First-principles data

compound; symmetry; case; functional; result
PbSn2SSe2; P-3m1; ε_biax = -2.4% in the (11-20) plane; optB86b-vdW; "energy relative to the unstrained cell 10.46 meV/atom; mean in-plane stress, positive in tension -2.617 GPa"
WMo3S8; -; two-dimensional structure, uniaxial strain of +3% parallel to the shortest primitive vector; PET-MAD-S 1.6 (machine-learned potential); "energy relative to the unstrained cell 10.09 meV/atom; uniaxial stress, positive in tension 3.569 N/m"
omega-Ti; -; ε_biax = -0.8% in the (11-20) plane; MACE-MPA-0 (machine-learned potential); "energy relative to the unstrained cell 1.483 meV/atom; mean in-plane stress, positive in tension -1.744 GPa"
InAlO3; R3c; ε_biax = -2% in the (0001) plane; LDA; "energy relative to the unstrained cell 12.47 meV/atom; mean in-plane stress, positive in tension -10.34 GPa"
CdZnO2; P3m1; ε_biax = -0.5% in the (0001) plane; SevenNet-l3i5 (machine-learned potential); "energy relative to the unstrained cell 0.305 meV/atom; mean in-plane stress, positive in tension -0.670 GPa"
tetragonal rutile SnO2; -; (001) plane strained biaxially by +2%, remaining dimensions unchanged; rigid-ion Morse (force field); "energy relative to the unstrained cell 13.75 meV/atom; mean in-plane stress, positive in tension 8.749 GPa"
Au2P3; C2/m; +1.5% uniaxial strain along [001]; r²SCAN; "energy relative to the unstrained cell 0.905 meV/atom; uniaxial stress, positive in tension 1.034 GPa"
Co6PtNi; P-6m2; uniaxial strain ∥ [11-20]: +2%; PET-OMat-S (machine-learned potential); "energy relative to the unstrained cell 3.201 meV/atom; uniaxial stress, positive in tension 4.288 GPa"
Ge3Si5; P3m1; -0.5% biaxial strain in the (0001) plane; PET-MAD-S 1.6 (machine-learned potential); "energy relative to the unstrained cell 0.676 meV/atom; mean in-plane stress, positive in tension -1.020 GPa"
RbCuTiN2; P-4m2; uniaxial strain ∥ [001]: +1.5%; GGA-PBEsol; energy relative to the unstrained cell 1.084 meV/atom
MgCd2ZnO4; P3m1; ε_biax = -2.4% in the (10-10) plane; GGA-PBE; "energy relative to the unstrained cell 6.649 meV/atom; mean in-plane stress, positive in tension -3.008 GPa"
Cd3S2Te; P3m1; -2% biaxial strain in the (0001) plane; Stillinger-Weber (force field); "energy relative to the unstrained cell 7.900 meV/atom; mean in-plane stress, positive in tension -2.405 GPa"
KLiNb2Se4; P-3m1; uniaxial strain ∥ [11-20]: +3%; SevenNet-0 (machine-learned potential); "energy relative to the unstrained cell 4.493 meV/atom; uniaxial stress, positive in tension 2.314 GPa"
Fe6CoPt; P4/mmm; +1% biaxial strain in the (001) plane; EAM (force field); "energy relative to the unstrained cell 1.564 meV/atom; mean in-plane stress, positive in tension 2.185 GPa"
4H-SiC; P63mc; +0.8% biaxial strain in the (0001) plane; Tersoff (force field); "energy relative to the unstrained cell 2.412 meV/atom; mean in-plane stress, positive in tension 4.718 GPa"
SnGe3; P3m1; +1.5% shear strain between [1-100] and [0001]; MACE-MPA-0 (machine-learned potential); "energy relative to the unstrained cell 0.525 meV/atom; shear stress 0.426 GPa"